r2SCAN ΔSCF on r2SCAN+rVV10 geometries run on Ru(0001), with a quarter layer of O in hcp hollows (2×2), surface Ru atom (bonded to O and 9 Ru, and to 2 C of the adsorbate; 0.9 Å below the adsorbate-free surface's top heavy atom; one of 2 alike) beside the adsorbed product of the step Ru(EtCp)2 → Ru(EtCp)* + EtCp*, coverage 0.99 per nm² (remark: its lab check passed, but had no case like this; the product may have lower forms) finished: binding energy of the Ru 3d5/2 photoemission line (zero at the Fermi level, calibrated using one measured line) = 280.09 eV, Ru 3d5/2 CLS relative to the substrate component = 0.10 eV, initial-state contribution to the Ru 3d5/2 core-level shift relative to the substrate peak = 0.07 eV, final-state relaxation term in BE(Ru 3d5/2) − BE(substrate Ru 3d5/2) = 0.03 eV